DFT results

With r²SCAN+rVV10 with HSE06 band edges, we obtain for a chlorine substitutional on oxygen in C$_{7}$H$_{7}$NO$_{6}$Sr in P-1 (2i, frac. coords. 0.35 0.85 0.47, atomic μ fixed by the host's decomposition phases) an E$_{form}$ at the VBM (q = +1) of -0.63 eV.
Calculations on Mn on Ga's site in Ga4SiO8 in C2/m (site 4i at 0.46 0 0.28, in the growth that favours it most) with r²SCAN with HSE06 band edges (remark: further charges may be stable) yield an E$_{form}$ at the VBM (q = +4) of -1.47 eV, an E$_{form}$ at the VBM (q = +2) of -2.04 eV, an E$_{form}$ at the VBM (q = +1) of -0.77 eV and an E$_{form}$ at the VBM (q = 0) of 1.32 eV.